DFT results

- tetragonal Al₃PAs₂ (100) surface [I4̄m2], 10.0 Å thin film: PBEsol+D3(BJ) CBM depth below vacuum 4.50 eV
- tetragonal AlLiO₂ (001) surface [P4₁2₁2], 9.4 Å thin film: HSE06@PBE CBM depth below vacuum 2.19 eV
- KCl, (110) film, about 8 Å thick: DFT-PBEsol CBM depth below vacuum 1.41 eV
- rutile TiO₂ (100) surface, 11.6 Å thin film: WC CBM depth below vacuum 5.49 eV; vs observed: TiO2 (rutile, P42/mnm): electron affinity = 3.9 eV (approximate)
- monoclinic Cd₂Pb₃Se₅ (010) surface [C2/m], 9.0 Å thin film: DFT-PBEsol CBM depth below vacuum 3.77 eV
- delafossite AlAgO₂ (112̄0) surface [R3̄m], 5.8 Å thin film: DFT (LDA) CBM depth below vacuum 4.16 eV
- orthorhombic HgCd₃MgTe₅ (100) surface [Imm2], 4.7 Å thin film: DFT-PBE CBM depth below vacuum 3.76 eV
- diamond-cubic Ge (001) surface [Fd3̄m], H-terminated 7.1 Å slab: revPBE+D3(BJ) CBM depth below vacuum 3.19 eV